Compound & Symmetry & Case & Theory & Remark & Result \\
\hline
Na3ScI6 & Fm-3m & at 4.5 GPa & GGA-PBE & - & atomic volume 34.9 Å3/atom \\
tetragonal NbRbO3 & #99 & - & GW (G₀W₀@LDA) & - & calculated lowest direct band-gap energy E_dir 4.325 eV \\
InGaTe2 & P4/ncc & - & PET-MAD-S 1.6 (machine-learned potential) & doubtful: it includes the strain energy of another functional's geometry & total-energy difference E − E_P3m1 86.35 meV/atom \\
orthorhombic GeSi3O8 & #71 & [010], [001] shear strain component = +1.5% & GGA-PBE & - & average electron effective mass 0.39 m_0 \\
CdI2-type SnSe2 & - & - & optB88-vdW & without LO-TO splitting & highest optical phonon frequency at Γ 226 1/cm \\
tetragonal In2V3Lu12 & #139 & - & GGA-PBE & - & unit-cell edge length a 9.675 angstrom; c 9.408 angstrom \\
orthorhombic Sn3FeTi & #64 & - & GGA-PBE & - & unit-cell edge length a 6.026 angstrom; lattice parameter b 19.62 angstrom; c 6.843 angstrom \\
ZrNbO4 & P-4m2 & - & MS2 & - & density of states N(E) averaged over approximately EF ± 0.2 eV 0.655 states/eV per atom \\
Nb7Co6 & R-3m & +1% uniaxial strain along [0001], other dimensions held & MS2 & - & density of states N(E) averaged over approximately EF ± 0.4 eV 0.974 states/eV per atom \\
GeBi4Te7 & P-3m1 & +3% biaxial strain in the (0001) plane & GFN1-xTB (tight binding) & - & atomic volume 29.3 Å3/atom \\
tetragonal AlInNSb & #115 & - & MACE-MPA-0 (machine-learned potential) & without LO-TO splitting & highest optical phonon frequency at Γ 495 1/cm \\
cubic Cs2Te & #225 & - & r²SCAN+D4 & - & shear modulus (VRH average) 3.93 GPa; aggregate Young's modulus Y (VRH) 10.66 GPa; elastic constant C11 18.06 GPa; elastic constant C12 9.34 GPa; elastic constant C44 3.67 GPa \\
tetragonal NbTaNa2O6 & #123 & - & r²SCAN & - & shear modulus (VRH average) 116.9 GPa; aggregate Young's modulus Y (VRH) 294.9 GPa; elastic constant C11 463.2 GPa; elastic constant C12 77.72 GPa; elastic constant C13 77.67 GPa \\
WTiSe3Te & P3m1 & - & PBE+D3(BJ) & - & density of states N(E) averaged over approximately EF ± 0.2 eV 0.333 states/eV per atom \\
hexagonal GaInN2 & #186 & - & rSCAN & - & average electron effective mass 0.10 m_0 \\
Ta2NbN3 & P-62m & - & GGA-PBEsol & - & density of states N(E) averaged over approximately EF ± 0.4 eV 0.111 states/eV per atom \\